Computed values

* reaction Al(CH3CH(CH2)CH3)3Cl* + ZrCpCl2* → Al(CH3CH(CH2)CH3)2Cl* + Zr(CH3CH(CH2)CH3)CpCl2* on Al-terminated D023-ZrAl3(110): harmonic transition-state theory on r2SCAN+rVV10//rev-vdW-DF2 (remark: the same calculation in rev-vdW-DF2 missed its lab check on barriers) log10 of the forward rate constant in s⁻¹ (200 °C, per site at unit coverages) -5.2, log10 of the forward rate constant in s⁻¹ (300 °C, per site at unit coverages) -2.3, log10 of the forward rate constant in s⁻¹ (400 °C, per site at unit coverages) -0.2, log10 of the backward rate constant in s⁻¹ (300 °C, per site at unit coverages) 0.0
* monoclinic zirconia (P21/c), O-Si pair (O_i–Si_Zr), charge -1, spin 1/2, about C1 symmetry: DFT-HSE06 (remark: this charge is never the stable one) net spin on all the O atoms 1.01 electrons, net spin on all the Si atoms 0.01 electrons, net spin on all the Zr atoms -0.02 electrons
* amorphous In-Ga-Zn-O (In:Ga:Zn = 4:1:1), O atom (bonded to 2 In and 1 Zn; 3.61 Å from the defect) at interstitial H (charge +1; as a hydroxyl; nearest metals In at 2.5 Å, In at 2.5 Å, In at 2.8 Å, In at 3.0 Å and In at 3.3 Å): HSE06 on r2SCAN geometries (remark: such values missed their lab check; a learned potential made the glass) quadrupole coupling C_Q of ¹⁷O 4.55 MHz
* clean Ru(0001) surface, band of the antisymmetric W-F stretch of F bonded to W (one mode per cell) at the reacting site before the step WF4* → WF3* + F* (earlier: WF6 dissociates at its bond to F, then the fragment gives F to the face), 1.0 nm² cell: rev-vdW-DF2 (remark: not checked against measurements) infrared intensity (per cell, field normal to the surface) 0.3 km/mol
* surface obtained by adding 10.9 Cl atoms per nm² to bare Al(111), recoil ejection of Cl from the surface, kick along the outward normal to the Cl atom, which has 1 Cl-Al bond to the surface and is outermost, 0.83 nm² cell at 0 K: r2SCAN molecular dynamics (remark: this method missed its lab check on differences between elements' cohesive energies; from the kinematics of one elastic head-on hit from behind, so not a sputtering threshold) minimum He ion energy to give the threshold recoil 18.0 eV, minimum Ne ion energy to give the threshold recoil 7.08 eV, minimum Ar ion energy to give the threshold recoil 6.57 eV, minimum Kr ion energy to give the threshold recoil 7.83 eV, minimum Xe ion energy to give the threshold recoil 9.78 eV, minimum electron energy to give the threshold recoil 96.6 keV
* 4H-silicon carbide, P-Mg pair (P_C–Mg_Si), 4H polytype, charge +1, spin 1, on the quasi-cubic site of C and the quasi-cubic site of Si, about Cs symmetry, nucleus: Si with 4 C at 1.85 to 1.88 Å, 1.85 Å from the atom with the most spin, mean of 2 alike, the lower in isotropic coupling's size of 2 such: DFT-HSE06 net spin on the atom (in its Voronoi cell) -0.001 electrons, net s spin on the atom (in its PAW sphere) -0.003 electrons, net p spin on the atom (in its PAW sphere) -0.008 electrons, net d spin on the atom (in its PAW sphere) 0.008 electrons
* amorphous Ga-Zn-O with Ga:Zn = 1:2, O atom (bonded to 1 Ga and 2 Zn; 3.16 Å from the defect) at interstitial H (charge -1; as a hydroxyl; nearest metals Ga at 2.4 Å, Zn at 2.5 Å, Zn at 2.5 Å, Zn at 2.7 Å and Zn at 2.7 Å): DFT-r2SCAN (remark: not checked against measurements; a learned potential made the glass; metals trap two of the electrons, and in HSE06 such forms are almost never as stable as charge +1; includes a lasting rearrangement of the glass; without the cell's charged background, about 0.2 eV higher per unit of positive charge; with the core hole its sign may differ) initial-state O 1s binding-energy shift (relative to its element's mean in the defect-free film) 0.05 eV, initial-state O 1s binding-energy shift (relative to the same atom without the defect) 0.21 eV
* amorphous In-Ga-Zn-O (In:Ga:Zn = 1:4:1), Ga atom (bonded to 4 O; 3.58 Å from the defect) (the higher in coupling of 2 such) at an O vacancy (charge +2; the missing O was bonded to 2 Ga and 2 Zn; nearest metals Ga at 2.0 Å, Zn at 2.4 Å, Ga at 2.8 Å, Zn at 2.9 Å and Zn at 3.3 Å): LAK on r2SCAN geometries (remark: such values missed their lab check; a learned potential made the glass) quadrupole coupling C_Q of ⁷¹Ga 33.7 MHz
* tetragonal germanium dioxide, N-N pair (N_O–N_O), charge 0, spin 1, about C2h symmetry, nucleus: O with 3 Ge at 1.86 to 1.91 Å, 2.89 Å from the atom with the most spin, mean of 4 alike: r2SCAN on HSE06 geometries quadrupole coupling eQVzz/h of ¹⁷O 7.66 MHz, net spin on the atom (in its Voronoi cell) -0.004 electrons
* gallium nitride, Li-F pair (Li_Ga–F_N), charge 0, Cs symmetry: RPBE at r2SCAN's lattice mean distance from Li to 3 N neighbours (for the defect's Li, 72-site cell, one k-point) 1.953 Å, mean distance from F to 3 Ga neighbours (for the defect's F, 72-site cell, one k-point) 2.153 Å
* (0001) face of beta-Si3N4 carrying 6.0 NH2 sites and 6.0 NH sites per nm², band of the rock of NH2 bonded to Si (3 modes per cell) at the reacting site before the step N-H* + Si(nPr)Cl3 → N-Si(nPr)Cl2* + HCl, 1.5 nm² cell: DFT-PBEsol (remark: not checked against measurements; rough, from few k-points) infrared intensity (per cell, summed over both in-plane directions) 330 km/mol
* added Ga atom in a-Ir45Ta55, relaxed from the largest voids, mean over sites: DFT-r2SCAN (remark: this method missed its lab check; a learned potential made the glass; single hops understate the barrier to diffusion) barrier of the easiest single hop 1.43 eV